Computed values

At the r2SCAN+U+rVV10 level, W3CuY4Sr8O24 (space group I4/mmm) shows a calculated VBM–CBM gap of 1.2 eV.

At the r2SCAN+rVV10 level, CsTaP2O8 (space group C2/m) shows a G of 22 GPa and a Young's modulus of 55 GPa.

At the r²SCAN level, the (0001) surface of MgNb2B6 (space group P6/mmm) shows an E_vac − EF of 3.8 eV.

According to r²SCAN, WZrO4 (space group P2/c) has a mean atomic volume of 12 Å³/atom.

At the HSE06 level, tetragonal Cu3AsS4 shows a net spin moment of 0.0 μ_B/atom.

At the r2SCAN+rVV10 level, GaAgTeSe (space group I2_12_12_1) shows a heat of formation of -0.4 eV per atom.

According to r2SCAN+rVV10, InPdSb (space group P4_2/mmc) has a ρ_calc of 8.47 g/cc, an E_hull (compound itself excluded from the hull) of 45 meV atom⁻¹, a cohesive energy of 3.69 eV per atom and a N(EF) of 0.32 per eV per atom.

At the r²SCAN level, kurgantaite SrCaB5O9Cl·H2O shows a ρ_calc of 3.02 g/cc, an E_hull (compound itself excluded from the hull) of -2 meV atom⁻¹ and a cohesive energy of 6.05 eV per atom.